Sn_In-H complex near the a-HfO$_2$/a-In$_2$O$_3$ interface, 6.6 Å into the a-In$_2$O$_3$ from interface 1; HSE06 (remark: one site in one model; not checked against measurements); energy to release H to an interstitial site 4.9 Å into amorphous In$_2$O$_3$, Fermi level at the VBM of amorphous In$_2$O$_3$ 0.11 eV; binding energy versus interstitial H 4.9 Å into amorphous In$_2$O$_3$, positive if bound, E$_F$ at the center of the a-In$_2$O$_3$ band gap 0.11 eV; H dissociation energy to interstitial H 4.9 Å into a-In$_2$O$_3$, E$_F$ at the CBM of a-In$_2$O$_3$ 0.11 eV